First-principles data

crystal; space group; case; functional; remark; result
Zr3CN2; P-6m2, hexagonal; substitutional O on the N site (site 1 of 2), substituted fraction x = 1/12; DFT (LDA); doubtful: the average over energy may be far from the value at the Fermi level itself, and can even change the other way; electronic density of states near the Fermi level (within about 0.4 eV) 0.268 states/eV per atom
MgY2ScC; P4/mmm, tetragonal; -; r2SCAN+SOC; -; electronic density of states near the Fermi level (within about 0.4 eV) 0.829 states/eV per atom
lead dioxide; Pnma, orthorhombic; substitutional Pt on the Pb site, substituted fraction x = 1/8; DFT-PBEsol; doubtful: the average over energy may be far from the value at the Fermi level itself, and can even change the other way; electronic density of states near the Fermi level (within about 0.4 eV) 0.266 states/eV per atom
YCu6Ge2; P4/mmm; -; rMS-RPBEl; -; electronic density of states near the Fermi level (within about 0.4 eV) 0.319 states/eV per atom
TaCo4Cu; F-43m, cubic; -; DFT-r2SCAN; -; "electronic density of states near the Fermi level (within about 0.4 eV) 0.935 states/eV per atom; degree of spin polarisation around E_F -51.17 %; maximum site-projected spin moment 1.668 μ_B"
Pt4SSe5Te2; P1, triclinic; neutral Se interstitial, 24-atom host supercell; r2SCAN+rVV10; -; electronic density of states near the Fermi level (within about 0.4 eV) 0.265 states/eV per atom
ScTiNi4Al2; P4/mmm, tetragonal; -; DFT (LDA); -; electronic density of states near the Fermi level (within about 0.4 eV) 0.680 states/eV per atom
AgInSe2; R-3m; Si substituting for Ag, 1 in 7; DFT-HSE06; doubtful: the cell isn't fully relaxed; electronic density of states near the Fermi level (within about 0.4 eV) 0.117 states/eV per atom
La2Sc2In2O; I4/mmm, tetragonal; neutral vacancy on the O sublattice, 35-atom host supercell; DFT-HSE06; -; electronic density of states near the Fermi level (within about 0.4 eV) 0.398 states/eV per atom
La2BiO2; I4/mmm, tetragonal; substitutional Hf on the Bi site, substituted fraction x = 1/5; DFT-HSE06; -; electronic density of states near the Fermi level (within about 0.4 eV) 0.047 states/eV per atom
Hf3SSe3Te2; P3m1, trigonal; neutral vacancy on the Te sublattice (site 1 of 2), 36-atom host supercell; MS-PBEl; -; electronic density of states near the Fermi level (within about 0.4 eV) 0.276 states/eV per atom
ZrPd14Bi; P4/mmm, tetragonal; -; DFT-r2SCAN; -; electronic density of states near the Fermi level (within about 0.4 eV) 0.938 states/eV per atom